Calculated properties

Q: What does PET-OMat-S (machine-learned potential) give for monoclinic TaV2CN2 (Cm)?
A: The formation enthalpy is -0.89 eV/atom.

Q: What does r2SCAN give for monoclinic TiNbWN3 (Cm)?
A: The formation enthalpy is -1.23 eV/atom.

Q: What does PET-OMAD-S (machine-learned potential) give for cubic KRbTe (F-43m)?
A: The formation enthalpy is -0.99 eV/atom.

Task: estimate the r2SCAN result for rhombohedral Pb5Se4Te (R-3m).
Answer: formation enthalpy -0.64 eV/atom

Q: What does r2SCAN give for monoclinic AlB3Sb3As (Cm)?
A: The formation enthalpy is 0.24 eV/atom.

Task: estimate the PBEsol result for CdTlF6 (R-3).
Answer: formation enthalpy -1.63 eV/atom

Task: estimate the N12 result for tetragonal Lu2TaNbO8 (I-4) (remark: doubtful: it includes the strain energy of another functional's geometry).
Answer: formation enthalpy -3.16 eV/atom

Q: What does LDA give for rhombohedral La2SbAs (R-3m)?
A: The formation enthalpy is -1.39 eV/atom.

Task: estimate the r2SCAN result for tetragonal SrAl2GaSi (I4mm).
Answer: formation enthalpy -0.34 eV/atom

Q: What does PBEsol give for orthorhombic Ti3Pb (Cmcm)?
A: The formation enthalpy is -0.12 eV/atom.

Task: estimate the PBEsol result for monoclinic CoRu3 (C2/m).
Answer: formation enthalpy 0.15 eV/atom

Task: estimate the r2SCAN+rVV10+SOC result for hexagonal Mg4Pt2GaSi (P-6m2).
Answer: formation enthalpy -0.67 eV/atom

Q: What does PET-OMat-S+D3(BJ) (machine-learned potential) give for orthorhombic Ba4Li3AgSb4 (Imm2)?
A: The formation enthalpy is -0.90 eV/atom.

Q: What does rVV10 give for rhombohedral Na2RuBr6 (R-3)?
A: The formation enthalpy is -1.11 eV/atom.

Task: estimate the r2SCAN+rVV10 result for rhombohedral Zr2Ti2Ru (R-3m).
Answer: formation enthalpy -0.34 eV/atom

Task: estimate the SevenNet-l3i5 (machine-learned potential) result for orthorhombic CdHg2Te3 (Cmc21).
Answer: formation enthalpy -0.27 eV/atom

Q: What does r2SCAN give for Cd2SSe (I-42d)?
A: The formation enthalpy is -0.77 eV/atom.

Task: estimate the RPA@r2SCAN result for HfAuAgZn (F-43m).
Answer: formation enthalpy -0.23 eV/atom

Task: estimate the PET-MAD-S 1.6 (machine-learned potential) result for tetragonal RbK3Ag4Se4 (I4mm).
Answer: formation enthalpy -0.81 eV/atom

Task: estimate the SCAN result for ScPtAu (I4mm) (remark: doubtful: it includes the strain energy of another functional's geometry).
Answer: formation enthalpy -1.10 eV/atom

Task: estimate the PET-OMat-S (machine-learned potential) result for orthorhombic Ga3PAsSb (Imm2).
Answer: formation enthalpy -0.25 eV/atom

Q: What does WC give for SrTiN2 (I-42d) (remark: doubtful: it includes the strain energy of another functional's geometry)?
A: The formation enthalpy is -1.42 eV/atom.

Q: What does HSE06 give for ZrSb2 (P4/nmm) (remark: doubtful: it includes the strain energy of another functional's geometry)?
A: The formation enthalpy is -0.61 eV/atom.

Q: What does optB86b-vdW give for Zr3S2SeTe3 (R3) (remark: doubtful: it includes the strain energy of another functional's geometry)?
A: The formation enthalpy is -1.24 eV/atom.